Computed values

IrCl3 + NH3 → IrH(NH2)Cl3 (gas phase, oxidative addition) / CCSD(T)//ωB97X-D3(BJ) (remark: the same calculation in ωB97M-V missed its lab check on activation energies; a large T1 diagnostic; strong spin-orbit coupling is left out; its basis overbinds saddles with such heavy atoms, so the barrier is probably too low) / ΔH‡ (298 K, triplet path, vs. separated reactants): -11.6 kJ mol⁻¹
the gas-phase reaction Bi(OEt)3 → BiH(OEt)2 + MeCHO / ωB97M-V//PBE0-D3(BJ) (remark: not checked against measurements) / ΔH‡ (298 K), one step: 158.3 kJ mol⁻¹ / single-step Gibbs free energy barrier at 298 K and 1 bar: 162 kJ mol⁻¹ / single-step Gibbs free energy barrier at 500 K and 1 bar: 164 kJ mol⁻¹ / single-step Gibbs free energy barrier at 700 K and 1 bar: 166 kJ mol⁻¹
the gas-phase reaction SiEt4 + H2S → SiEt3(SH) + C2H6 / ωB97M(2)//PBE0-D3(BJ) (remark: not checked against measurements; the barrier from the reactants' complex may be much higher) / enthalpy of activation at 298 K (one step, relative to separated reactants): 212.4 kJ mol⁻¹
MoCl4 + H2O → MoH(OH)Cl4 (gas phase, oxidative addition) / r2SCAN-D4//ωB97X-D3(BJ) (remark: the same calculation in ωB97M-V missed its lab check on activation energies) / Δ‡H at 298 K (singlet PES, referenced to separated reactants): 170.0 kJ mol⁻¹
gas-phase reaction GaH2Ph → GaH + C6H6 / r2SCAN-D4//PBE0-D3(BJ) (remark: not checked against measurements) / ΔH‡ (298 K), one step: 243.5 kJ mol⁻¹
gas-phase ligand-exchange reaction WOCl4 + Al(C2H5)3 → WO(C2H5)Cl3 + Al(C2H5)2Cl / r2SCAN-D4//ωB97X-D3(BJ) (remark: not checked against measurements) / Δ‡H at 298 K (singlet PES, referenced to separated reactants): -16.5 kJ mol⁻¹
MoBr4 + NH3 → MoH(NH2)Br4 (gas phase, oxidative addition) / CCSD(T)//ωB97X-D3(BJ) (remark: the same calculation in ωB97M-V missed its lab check on activation energies; its basis overbinds saddles with such heavy atoms, so the barrier is probably too low) / Δ‡H at 298 K (singlet PES, referenced to separated reactants): 140.2 kJ mol⁻¹
gas-phase reaction Ge2H6 + NH3 → GeH3(NH2) + GeH4 / PBE0-D3(BJ) (remark: not checked against measurements; the barrier from the reactants' complex may be much higher) / enthalpy of activation at 298 K (one step, relative to separated reactants): 168.9 kJ mol⁻¹ / activation entropy ΔS‡ at 298 K and 1 bar, elementary step, referenced to the isolated reactants: -124 J/(mol K)